Calculated properties

Within r2SCAN, ZrSc3Co8Al4 in Pm-3m is found to have a density of states within about 0.4 eV of the Fermi level of 0.452 states/eV per atom, a shear modulus (Hill average) of 79.78 GPa, a Young's modulus (Hill average) of 201.5 GPa, an elastic constant C11 of 231.8 GPa, an elastic constant C12 of 96.67 GPa and an elastic constant C44 of 89.13 GPa.